Computed values

- Al2Ga3O14SnY3 (20-21) surface (P321): r²SCAN surface energy σ 1.36 J/m2
- Ca3BiMn4O12 (calcium bismuth manganese oxide) (Pm): r²SCAN shear modulus 91 GPa, E 236 GPa
- YPt2Sn (P63/mmc): r²SCAN bulk modulus 141 GPa
- AsAuO4 (C2/c): r²SCAN computed bandgap energy 2.37 eV